First-principles data

compound  case  method  remark  n-type Schottky barrier with polarisation pointing away from the interface [eV]  conduction-band offset from the electrode Fermi level (P toward the interface) [eV]  depth of the valence-band maximum below the electrode Fermi level (P away from the interface) [eV]  Φ_p (P pointing toward the interface) [eV]
wurtzite Zn₀.₆₇Mg₀.₃₃O(0001) film sandwiched between Ir-terminated IrAl(001) electrodes under short-circuit conditions  IrAl of CsCl structure type constrained to the film's in-plane cell, ordered alloy 8 cationic layers thick with minority cations along zigzag chains, one domain, sharp interfaces  RPBE on r2SCAN+rVV10 geometries  the same calculation in HSE06 missed its lab check; the electrode is strained by up to 6.2%; a band edge is near the Fermi level in r2SCAN+rVV10, so carriers may spill into the film  -0.14  0.61  1.97  1.22
a shorted capacitor of wurtzite AlN (0001) between Ru(0001) electrodes  8 cation planes thick, hcp Ru strained to fit the film, abrupt single-domain model, with 1/3 N added for each outermost cation at its top interface, polarized toward the top interface  PBEsol with a finer k-mesh on r2SCAN+rVV10 geometries  the same calculation in HSE06 missed its lab check  2.60  2.52  1.62  1.70